Calculated properties

## reduced-density amorphous InGaZnO4 (ρ = 5.24 g cm⁻³), Ga atom (bonded to 5 O; to 4 O without the defect; 3.75 Å from the defect) at interstitial H (charge -1; as a hydroxyl; nearest metals Zn at 2.6 Å, In at 2.7 Å, In at 2.7 Å, Ga at 3.0 Å and Ga at 3.3 Å)
r2SCAN results
remark: such values missed their lab check; a learned potential made the glass; metals trap two of the electrons, and in HSE06 such forms are almost never as stable as charge +1; includes a lasting rearrangement of the glass
quadrupole coupling C_Q of ⁷¹Ga: 16.1 MHz
field-gradient asymmetry η: 0.23